| Crystal | Space group | Functional | Result |
|---|---|---|---|
| NpPtSrO6 | P-31c | r2SCAN | ab-plane effective electron mass 4.9 m0; electron effective mass along c 25 m0 |
| VLiF4 | P2/c | r2SCAN+U | electron effective mass along [010] 7.7 m0; effective electron mass at 2° to the ab-plane normal 9.6 m0 |
| V2SrO5 | Pmmn | r2SCAN+U | electron mass parallel to the a-axis 1.6 m0; electron effective mass along c 22 m0 |
| AmRa2SbO6 | R-3m | r2SCAN | ab-plane effective electron mass 3.1 m0; electron effective mass along c 2.3 m0 |
| Ca3B2O6 | R-3c | r2SCAN | ab-plane effective electron mass 0.68 m0; electron effective mass along c 0.38 m0 |
| MgPbLi2Cl6 | R3 | r2SCAN | ab-plane effective electron mass 0.94 m0; electron effective mass along c 2.6 m0 |
| GaGeSe3 | P-31m | r2SCAN+rVV10 | ab-plane effective electron mass 0.10 m0; electron effective mass along c 0.21 m0 |
| GeS | Fddd | r2SCAN | electron mass parallel to the a-axis 0.22 m0; electron effective mass along [010] 0.30 m0; electron effective mass along c 1.4 m0 |
| C2H2CaO4 | P43212 | r2SCAN+rVV10 | ab-plane effective electron mass 3.1 m0; electron effective mass along c 3.8 m0 |
| FeCuTlF6 | C2 | r2SCAN+U | electron effective mass m_e* at 6° to [101] 19 m0; electron effective mass along [010] 43 m0 |
| CuRb2I2Cl2 | Cmce | r2SCAN+rVV10 | electron effective mass along [010] 5.0 m0; electron effective mass along c 5.3 m0 |
| NbLi7O6 | R3 | r2SCAN | ab-plane effective electron mass 3.6 m0; electron effective mass along c 10 m0 |
| BiPrK2S4 | P2/m | r2SCAN+rVV10 | electron effective mass along [010] 0.21 m0; effective mass of conduction electrons along a direction inclined 3° to the reciprocal lattice vector a* 0.87 m0; effective mass m_n* for electrons 3° away from the c axis 2.1 m0 |
| MgTe | P4/nmm | r2SCAN+rVV10 | ab-plane effective electron mass 0.40 m0; electron effective mass along c 0.62 m0 |
| Dy3InS6 | Pnnm | r2SCAN | electron effective mass along c 0.32 m0; electron mass parallel to the a-axis 0.60 m0; electron effective mass along [010] 1.6 m0 |
| AgNaCsCl3 | P21/m | r2SCAN+rVV10 | electron effective mass along [010] 0.49 m0; effective mass m_n* for electrons 2° away from the c axis 0.63 m0; effective mass of conduction electrons along a direction inclined 2° to the reciprocal lattice vector a* 0.74 m0 |